Computed values

HSE06 run on Au5Zn2Ga2 [C2/m], (001) surface, 10.5 Å film (remark: doubtful) finished: electronic DOS in a window of about ±0.2 eV centered on the Fermi energy = 0.206 states/eV per atom
r²SCAN run on rhombohedral InNiO₃ (112̄0) surface [R3c], film 10.4 angstroms in thickness finished: work function = 6.18 eV
HSEsol run on SiSbTe2S [P1] finished: median energy of optical transitions = 3.030 eV
r²SCAN run on tetragonal YPt₂Cu (100) surface [I4/mmm], film 8.2 angstroms in thickness finished: surface energy per unit area = 1.61 J m-2